{"formula": "Ti at the Σ3(111)[1-10] coherent twin boundary in fcc Al", "case": "occupying Al lattice sites, 2.89 solutes per nm²", "xc": "LAK + Landauer transport", "remark": "the same calculation in r2SCAN missed its lab check on pure metals' clean boundaries; the solute hardly binds there; the solute's site lies off the boundary plane; may not be converged", "ΔγGB (specific resistance change from the clean GB) [fΩ m²]": 0.334, "resistance–area product (RA) [fΩ m²]": 0.468, "mean electron reflectance [%]": 39.1, "area-normalised Landauer conductance, G/A [×10¹⁵ S/m²]": 0.8354}
{"formula": "interstitial O at the Σ5 (310)[001] symmetric tilt grain boundary in rock-salt TiN", "case": "one solute atom per 0.57 nm²", "xc": "RPBE", "remark": "not checked against measurements", "energy of the solute at its most stable segregation site minus that at an interstitial site in bulk TiN [eV]": -4.42}